According to HSE06 ΔSCF on r2SCAN geometries, an In atom (neighbours O at 2.10, 2.11, 2.15, 2.17 and 2.29 Å; nearest metal Zn at 3.02 Å; 2.97 Å from the defect) at interstitial H (charge +1; as a hydroxyl; nearest metals Ga at 2.5 Å, In at 2.8 Å, In at 2.9 Å, In at 3.0 Å and In at 3.0 Å) in low-density non-crystalline InGaZnO4 (mass density 4.75 g/cm³) (remark: not checked against measurements; a learned potential made the glass; includes a lasting rearrangement of the glass; without the cell's charged background, about 0.2 eV higher per unit of positive charge) has an In 3d core-level binding energy shift relative to the In average in the defect-free film of 0.53 eV. At the LAK ΔSCF on r2SCAN geometries level, an In atom (neighbours O at 2.12, 2.13, 2.15, 2.20 and 2.23 Å; nearest metal Zn at 3.11 Å; 3.04 Å from the defect) at interstitial H (charge +1; as a hydroxyl; nearest metals In at 2.6 Å, Zn at 2.6 Å, In at 2.7 Å, In at 2.9 Å and In at 3.0 Å) in amorphous In-Zn oxide (In:Zn = 1:1) (remark: not checked against measurements; a learned potential made the glass; includes a lasting rearrangement of the glass; without the cell's charged background, about 0.2 eV higher per unit of positive charge) shows an In 3d core-level binding energy shift relative to the In average in the defect-free film of 0.14 eV. At the LAK ΔSCF on r2SCAN geometries level, an In atom (with a share of the trapped electrons; neighbours O at 2.19, 2.22, 2.23 and 2.42 Å; nearest metal Zn at 2.85 Å; 3.47 Å from the defect) at an O vacancy holding one H (charge -1; as H on metal; the missing O was bonded to 1 In, 1 Ga and 2 Zn; nearest metals Zn at 2.0 Å, Ga at 2.0 Å, In at 2.1 Å, Zn at 2.3 Å and Zn at 3.4 Å) in non-crystalline In–Ga–Zn oxide with [In]:[Ga]:[Zn] = 1:1:2 (remark: not checked against measurements; a learned potential made the glass; it may ionize in a larger cell; metals trap two of the electrons, and in HSE06 such forms are almost never as stable as charge +1; without the cell's charged background, about 0.2 eV higher per unit of positive charge) shows an In 3d core-level binding energy shift relative to the In average in the defect-free film of -0.54 eV. According to r2SCAN ΔSCF, an In atom (neighbours O at 2.03, 2.06, 2.23, 2.29, 2.31 and 2.35 Å; nearest metal Zn at 2.99 Å; 2.68 Å from the defect) at interstitial H (charge +1; as a hydroxyl; nearest metals In at 2.7 Å, In at 2.7 Å, In at 2.8 Å, In at 3.2 Å and Ga at 3.4 Å) in non-crystalline In–Ga–Zn oxide with [In]:[Ga]:[Zn] = 2:1:1 (remark: not checked against measurements; a learned potential made the glass; without the cell's charged background, about 0.2 eV higher per unit of positive charge) has an In 3d core-level binding energy shift relative to the In average in the defect-free film of 0.28 eV. At the r2SCAN ΔSCF level, an In atom (neighbours O at 2.13, 2.19, 2.20, 2.23 and 2.26 Å; H at 1.92 Å; nearest metal In at 3.22 Å; 1.92 Å from the defect) at an O vacancy holding one H (charge +1; as H on metal; the missing O was bonded to 2 In, 1 Ga and 1 Zn; nearest metals In at 2.1 Å, Zn at 2.2 Å, In at 2.2 Å, Ga at 2.4 Å and In at 3.6 Å) in non-crystalline In–Ga–Zn oxide with [In]:[Ga]:[Zn] = 10:1:1 (remark: not checked against measurements; a learned potential made the glass; without the cell's charged background, about 0.2 eV higher per unit of positive charge) shows an In 3d core-level binding energy shift relative to the In average in the defect-free film of 0.29 eV. According to HSE06 ΔSCF on r2SCAN geometries, an In atom (neighbours O at 2.13, 2.18, 2.19 and 2.41 Å; H at 1.77 Å; nearest metal Zn at 3.23 Å; 1.77 Å from the defect) at an O vacancy holding one H (charge -1; as H on metal; the missing O was bonded to 2 In and 1 Ga; nearest metals In at 2.0 Å, In at 2.3 Å, Ga at 2.4 Å, Ga at 3.0 Å and Zn at 3.5 Å) in amorphous In-Ga-Zn oxide (In:Ga:Zn = 3:1:2) (remark: not checked against measurements; a learned potential made the glass; metals trap two of the electrons, and in HSE06 such forms are almost never as stable as charge +1; without the cell's charged background, about 0.2 eV higher per unit of positive charge) has an In 3d core-level binding energy shift relative to the In average in the defect-free film of 0.20 eV. According to HSE06 ΔSCF on r2SCAN geometries, an In atom (neighbours O at 2.13, 2.15, 2.16 and 2.17 Å; H at 1.89 Å; nearest metal In at 3.25 Å; 1.89 Å from the defect) at an O vacancy holding two H (charge 0; as two H on metals; the missing O was bonded to 4 In; nearest metals In at 2.1 Å, In at 2.4 Å, In at 2.7 Å, In at 2.8 Å and In at 3.5 Å) in amorphous In2O3 (remark: not checked against measurements; a learned potential made the glass; includes a lasting rearrangement of the glass) has an In 3d core-level binding energy shift relative to the In average in the defect-free film of 0.57 eV. At the r2SCAN ΔSCF level, an In atom (neighbours O at 2.03, 2.05, 2.13, 2.42, 2.47 and 2.49 Å; nearest metal Zn at 3.19 Å) in non-crystalline In–Ga–Zn oxide with [In]:[Ga]:[Zn] = 1:3:6 (non-defective cell, melt-quench realization 4) (remark: not checked against measurements; a learned potential made the glass) shows an In 3d core-level binding energy shift relative to the In average in the defect-free film of 0.23 eV. According to HSE06 ΔSCF on r2SCAN geometries, an In atom (with a share of the trapped electrons; neighbours O at 2.07, 2.09, 2.09 and 2.31 Å; nearest metal Ga at 2.79 Å; 1.86 Å from the defect) at an O vacancy (charge 0; the missing O was bonded to 3 In and 1 Ga; nearest metals Ga at 1.6 Å, In at 1.9 Å, In at 2.4 Å, In at 2.5 Å and In at 3.7 Å) in amorphous In-Ga oxide (In:Ga = 3:1) (remark: not checked against measurements; a learned potential made the glass) has an In 3d core-level binding energy shift relative to the In average in the defect-free film of -0.32 eV. According to r2SCAN ΔSCF, an In atom (neighbours O at 2.10, 2.10, 2.11, 2.14 and 2.23 Å; nearest metal In at 3.09 Å) in amorphous In-Zn-O with In:Zn = 2:1 (non-defective cell, melt-quench realization 2) (remark: not checked against measurements; a learned potential made the glass) has an In 3d core-level binding energy shift relative to the In average in the defect-free film of -0.11 eV. According to HSE06 ΔSCF on r2SCAN geometries, an In atom (with a share of the trapped electrons; neighbours O at 2.17, 2.18, 2.20 and 2.25 Å; nearest metal Ga at 2.64 Å; 2.79 Å from the defect) at interstitial H (charge -1; as a hydroxyl; nearest metals Ga at 2.7 Å, In at 2.7 Å, In at 2.8 Å, In at 2.9 Å and In at 3.1 Å) in non-crystalline In–Ga–Zn oxide with [In]:[Ga]:[Zn] = 2:2:1 (remark: not checked against measurements; a learned potential made the glass; metals trap two of the electrons, and in HSE06 such forms are almost never as stable as charge +1; without the cell's charged background, about 0.2 eV higher per unit of positive charge) has an In 3d core-level binding energy shift relative to the In average in the defect-free film of -0.61 eV. According to r2SCAN ΔSCF, an In atom (with a share of the trapped electrons; neighbours O at 2.11, 2.13, 2.16 and 2.65 Å; nearest metal In at 2.78 Å; 4.52 Å from the defect) at interstitial H (charge -1; as a hydroxyl; nearest metals Zn at 2.4 Å, In at 2.6 Å, In at 2.8 Å, In at 2.9 Å and In at 3.1 Å) in non-crystalline In–Ga–Zn oxide with [In]:[Ga]:[Zn] = 5:1:6 (remark: not checked against measurements; a learned potential made the glass; metals trap two of the electrons, and in HSE06 such forms are almost never as stable as charge +1; includes a lasting rearrangement of the glass; without the cell's charged background, about 0.2 eV higher per unit of positive charge) has an In 3d core-level binding energy shift relative to the In average in the defect-free film of -0.20 eV. At the r2SCAN ΔSCF level, an In atom (with a share of the trapped electrons; neighbours O at 2.14, 2.21 and 2.26 Å; nearest metal Ga at 3.13 Å; 1.3 Å from the defect) at an O vacancy (charge 0; the missing O was bonded to 2 In and 1 Zn; nearest metals In at 1.3 Å, In at 2.2 Å, Zn at 2.8 Å, Ga at 3.2 Å and In at 3.5 Å) in non-crystalline In–Ga–Zn oxide with [In]:[Ga]:[Zn] = 3:1:1 (remark: not checked against measurements; a learned potential made the glass; includes a lasting rearrangement of the glass) shows an In 3d core-level binding energy shift relative to the In average in the defect-free film of -0.19 eV. At the LAK ΔSCF on r2SCAN geometries level, a metal with a share of the trapped electrons at an O vacancy (charge 0) in amorphous In-Zn-O with In:Zn = 5:1 (remark: not checked against measurements; a learned potential made the glass; most sites may ionize in a larger cell; some sites aren't minima in HSE06; some sites include a lasting rearrangement of the glass) shows a mean In 3d core-level binding-energy shift over 10 In sites (relative to the In mean in the defect-free film) of -0.37 eV, an In 3d BE shift vs. the defect-free film's In mean (lowest of 10 In sites) of -0.74 eV, a ΔBE(In 3d) relative to the In mean in the defect-free film (max of 10 In sites) of 0.31 eV, an intersite spread in the chemical shift of the In 3d photoelectron binding energy (1σ, restricted to the 10 sites where that atom is In) of 0.33 eV, a mean In 3d binding energy of the 3 sites bound to 3 O minus that of all In atoms in the defect-free film of -0.33 eV and a mean In 3d binding energy of the 3 sites bound to 4 O minus that of all In atoms in the defect-free film of -0.29 eV. According to r2SCAN ΔSCF, an In atom (with a share of the trapped electrons; neighbours O at 2.12, 2.15, 2.19 and 2.29 Å; nearest metal Ga at 2.53 Å; 1.76 Å from the defect) at an O vacancy holding one H (charge -1; as H on metal; the missing O was bonded to 1 In, 2 Ga and 1 Zn; nearest metals Ga at 1.6 Å, In at 1.8 Å, Ga at 2.1 Å, Zn at 2.6 Å and Zn at 3.6 Å) in non-crystalline In–Ga–Zn oxide with [In]:[Ga]:[Zn] = 1:2:1 (remark: not checked against measurements; a learned potential made the glass; metals trap two of the electrons, and in HSE06 such forms are almost never as stable as charge +1; without the cell's charged background, about 0.2 eV higher per unit of positive charge) has an In 3d core-level binding energy shift relative to the In average in the defect-free film of -0.86 eV. According to r2SCAN ΔSCF, an In atom (neighbours O at 2.13, 2.14, 2.15, 2.24, 2.25 and 2.41 Å; nearest metal Ga at 3.04 Å) in non-crystalline In–Ga–Zn oxide with [In]:[Ga]:[Zn] = 4:2:3 (non-defective cell, melt-quench realization 6) (remark: not checked against measurements; a learned potential made the glass) has an In 3d core-level binding energy shift relative to the In average in the defect-free film of 0.31 eV. At the HSE06 ΔSCF on r2SCAN geometries level, an In atom (neighbours O at 2.02, 2.07, 2.17, 2.22, 2.35 and 2.49 Å; nearest metal In at 3.09 Å; 2.64 Å from the defect) at interstitial H (charge +1; as a hydroxyl; nearest metals Ga at 2.4 Å, In at 2.6 Å, In at 2.9 Å, In at 2.9 Å and In at 3.1 Å) in amorphous In-Ga-Zn oxide (In:Ga:Zn = 3:2:1) (remark: not checked against measurements; a learned potential made the glass; includes a lasting rearrangement of the glass; without the cell's charged background, about 0.2 eV higher per unit of positive charge) shows an In 3d core-level binding energy shift relative to the In average in the defect-free film of 0.29 eV. According to HSE06 ΔSCF on r2SCAN geometries, an In atom (neighbours O at 2.09, 2.10, 2.11, 2.28 and 2.36 Å; nearest metal Ga at 2.81 Å; 2.66 Å from the defect) at interstitial H (charge +1; as a hydroxyl; nearest metals In at 2.7 Å, In at 2.7 Å, Ga at 2.8 Å, In at 2.8 Å and In at 2.9 Å) in amorphous In-Ga-O with In:Ga = 1:1 (remark: not checked against measurements; a learned potential made the glass; includes a lasting rearrangement of the glass; without the cell's charged background, about 0.2 eV higher per unit of positive charge) has an In 3d core-level binding energy shift relative to the In average in the defect-free film of 0.40 eV. According to HSE06 ΔSCF, an In atom (bonded to 5 O at 2.06 to 2.20 Å; 2.6 Å from the defect's centre; 3.2 Å into the amorphous In3GaZn2O8 from the interface) at N on O's site with added H (charge +3; spin moment 1 μB; 1.8 Å into the amorphous In3GaZn2O8 from the interface) in a stack of amorphous HfO2 on amorphous In3GaZn2O8 (remark: atoms' shifts narrowly missed their lab check; one small model of the interface; the mean of any spin-split line; includes a wider rearrangement of the stack; atoms move off their sites; a lower structure may be missing) has an In 3d binding energy shift relative to the average inside the defect-free amorphous In3GaZn2O8 of 0.52 eV. At the r2SCAN ΔSCF level, a Si-for-In substitution (Si(In)) in zinc-blende indium phosphide (charge +1, atom: In with 4 P at 2.55 to 2.63 Å, 4.1 Å from the defect) (remark: such values missed their lab check, which had only other elements; one k-point can split like atoms by about 0.3 eV) shows a ΔE_B(In 3d) relative to the perfect crystal of 0.30 eV, an initial-state contribution to the In 3d core-level shift relative to the perfect crystal of 0.30 eV and a final-state contribution to the In 3d core-level shift relative to the perfect crystal of 0.00 eV.